h-BN (P63/mmc), B on N's site, at the measured lattice, charge -1, spin 1/2, about C3v symmetry, nucleus: B with 3 N at 1.45 Å, 2.87 Å from the atom with the most spin by HSE06 (remark: in a test radical the isotropic part was over 25% off the all-electron value) -> isotropic ¹¹B hyperfine coupling a -1.64 MHz, axial ¹¹B hyperfine coupling b (A∥ = a + 2b) 0.84 MHz